- hexagonal MgCu₂Sn(101̄1) [No. 194]: DFT-r2SCAN surface energy 0.77 J/m²
- Ta2O3Cl3 [Pmmm]: DFT-HSE06 volume per atom 24.8 Å³ per atom